Computed values

[PET-OMat-S (machine-learned potential)] Nb1 Ta5 W6 (space group Cm): cell volume per atom = 17.1 A^3/atom
[PBE+D3(BJ)] Se4 Sn1 Ta1 (space group P2/m), free-standing 2D crystal, 1-layer: mean NN distance = 2.625 angstrom, vertical height h between the lowest and highest atoms = 3.150 angstrom, lattice constant a = 3.628 angstrom, unit-cell edge length b = 6.760 angstrom
[revPBE] NiAl, (110) film, about 8 Å thick, with Ti for the outermost Al: vacuum work function = 3.95 eV
[r2SCAN] CdPd7Si4 (space group P1), close pair (remark: doubtful: the cells may differ in a second way, such as a distortion that only some of them made, so their differences needn't come from the stated change): shortest Cd–Cd distance = 2.824 angstrom
[WC] GeSiO4 (space group Cmmm), (100) surface, 12.3 Å film (remark: doubtful: it includes the strain energy of another functional's geometry): γ_surf = 1.41 J m-2
[PBEsol] Al1 Co1(11-20) (space group R-3m), 8.1 Å slab: net magnetization = 0.36 μB/atom
[MACE-MPA-0 (machine-learned potential)] Li2 Mg1 Pb1 (space group Fm-3m), neutral Li vacancy defect, supercell size: 32 atoms, reference: pure elements: formation energy = 0.71 eV
[HSE06] Hf2 Mo1 Se4 Te4 Zr1, free-standing 2D crystal: calculated electronic band gap = 0.00 eV